First-principles data

## a-SiO2 (4.1 OH/nm²), N atom (in C8H26N4Zr; bonded to 2 C and Zr; one of 2 alike) of reacted Zr(NMe2)4 (turned into C8H26N4Zr (with H2 from the slab, on O)), areal coverage of 0.69 per square nanometer
PBEsol ΔSCF on r2SCAN+rVV10 geometries results
remark: not checked against measurements; one small patch, and a learned potential made the glass; the surface is metastable, as it has a lower form; other products may be lower
core-level N 1s binding-energy shift (relative to N bonded to 2 C and Zr in gaseous Zr(NMe2)4): 0.47 eV